amorphous-phase CaMgSi₂O₆, reaction Mg-O + H2O → Mg-OH + H-O of one molecule with one Mg-O bond, at one 1.91 Å bond picked as typical, with the attacked Mg bonded to 4 O, and the leaving O to 1 Si, 1 Mg and 1 Ca at angles of 98° and 142° to the bond by r2SCAN+rVV10 (remark: this method missed its lab check on reaction energies; a learned potential made the glass; other bonds change too; the search is unsure in glasses with a metal; the attacked bond doesn't fully break) → Gibbs energy of reaction ΔrG (25 °C, all partial pressures 1 bar) 1.18 eV, Gibbs energy of reaction ΔrG (400 °C, all partial pressures 1 bar) 1.83 eV, Gibbs energy of reaction ΔrG (900 °C, all partial pressures 1 bar) 2.66 eV
hydrogenated a-SiCN containing 39 atom % H (Si₃₆N₂₂C₂₈H₅₄ supercell), reaction Si-CH3 + CH3OH → Si-OCH3 + CH4 of one molecule with one Si-CH3 bond, attack at the Si of one SiN2C2 unit, 1.87 Å bond picked for low saddle-point energy, leaving C attached to 3 H and 1 Si at 109°, 110° and 114° to this bond by r2SCAN+rVV10 (remark: this method missed its lab check on reaction energies; the glass is a bond-switching model) → reaction Gibbs energy including by-product desorption to the gas phase at 25 °C and 1 bar of each gas -1.44 eV, reaction Gibbs energy including by-product desorption to the gas phase at 400 °C and 1 bar of each gas -1.29 eV, reaction Gibbs energy including by-product desorption to the gas phase at 900 °C and 1 bar of each gas -1.08 eV